DFT results

| crystal | symmetry | method | remark | interaxial angle β in the conventional cell [degrees] |
|---|---|---|---|---|
| Au2CdGeS3Te | Cm | DFT-r2SCAN | doubtful: two programs disagree under PBEsol | 125.6 |
| ordered RbVBr$_{1.5}$Cl$_{1.5}$ | Pm | DFT-r2SCAN | not the ground state | 119.3 |